Simulation summary

- orthorhombic Si2Se in #63: DFT (PBEsol) calculated band-gap energy 0.0 eV
- ilmenite-type zinc metagermanate: PBE0 calculated band-gap energy 5.2 eV
- ZrW2O8 in P213: HSE06 hybrid DFT calculated band-gap energy 5.3 eV [measured: band gap = 4.0 eV (powder)]
- tetragonal La3Co2B2N3 in #139: r2SCAN meta-GGA calculated band-gap energy 0.0 eV
- indium(III) arsenide: HSE06+D3 calculated band-gap energy 0.6 eV [measured: band gap = 0.36 eV (zinc blende)]
- cubic Ga12Al3BiP16 (gallium aluminum bismuth phosphide) in #217: r²SCANh calculated band-gap energy 1.1 eV
- HfNi2 in I4/mmm: r2SCAN meta-GGA calculated band-gap energy 0.0 eV
- rhombohedral CaAl2Sb2O7 in #155: HSE06 hybrid DFT calculated band-gap energy 4.2 eV
- triclinic Ca8Nb7O19(AsO7)(O2)3 in #1: G0W0 with spin-orbit coupling calculated band-gap energy 5.3 eV
- triclinic Ga14AlTiO24 (gallium aluminum titanium oxide) in #1: HSE06 hybrid DFT calculated band-gap energy 1.5 eV
- monoclinic La2MgPdO6 (lanthanum magnesium palladium oxide) in #14: r²SCAN+rVV10 calculated band-gap energy 2.1 eV
- orthorhombic tin(II) bromide iodide in #62: HSE06 hybrid DFT calculated band-gap energy 3.0 eV
- tetragonal CuInGeS4 in #82: r2SCAN meta-GGA calculated band-gap energy 1.6 eV
- triclinic BaMg8Cd3S12 (barium magnesium cadmium sulfide) in #1: r²SCANh calculated band-gap energy 3.5 eV
- hexagonal Ni4InSb (nickel indium antimonide) in #187: r2SCAN meta-GGA calculated band-gap energy 0.0 eV
- monoclinic LiC6O5N2H5 in #11: DD-r²SCANH calculated band-gap energy 5.5 eV
- triclinic CuZn3Ni36O40 (copper zinc nickel oxide) in #2: HSE06 hybrid DFT calculated band-gap energy 3.1 eV
- tetragonal WCd3Zn4Sn8Sb16 in #82: HSE06 hybrid DFT calculated band-gap energy 0.2 eV
- Pd8ReSe15 in P1: r²SCAN+rVV10 calculated band-gap energy 0.0 eV
- triclinic Hg2CdO2(SeO4) in #2: HSE06 hybrid DFT calculated band-gap energy 2.6 eV
- manganotapiolite (manganese tantalate): HSE06 hybrid DFT calculated band-gap energy 3.1 eV
- trigonal Sc2MoO6 (scandium molybdenum oxide) in #150: HSE06 hybrid DFT calculated band-gap energy 3.7 eV
- RuBe2 in P63/mmc: r2SCAN meta-GGA calculated band-gap energy 0.0 eV [measured: RuBe2 (phase not stated): band gap = 0 eV (a metal, no gap)]
- orthorhombic ScGeTe4 in #36: HSE06 hybrid DFT calculated band-gap energy 0.0 eV
- tetragonal La3Si2 (lanthanum silicide) in #127: r2SCAN meta-GGA calculated band-gap energy 0.0 eV
- orthorhombic CsP5 (cesium phosphide) in #26: G0W0 with spin-orbit coupling calculated band-gap energy 2.4 eV
- trigonal LuSc2N3 (lutetium scandium nitride) in #164: r2SCAN meta-GGA calculated band-gap energy 0.2 eV
- Ti3InN in Pm-3m: HSE06 hybrid DFT calculated band-gap energy 0.0 eV
- Ca2TmInSe5 in Cmc21: r²SCAN+rVV10 (remark: 4f levels left out) calculated band-gap energy 1.8 eV
- In3AsS2 in Pmma: r2SCAN meta-GGA calculated band-gap energy 0.9 eV
- rhombohedral CaBi2Te4 (calcium bismuth telluride) in #166: G0W0 with spin-orbit coupling calculated band-gap energy 0.6 eV
- triclinic Sr16Ge7VO32 in #1: r²SCANh calculated band-gap energy 2.1 eV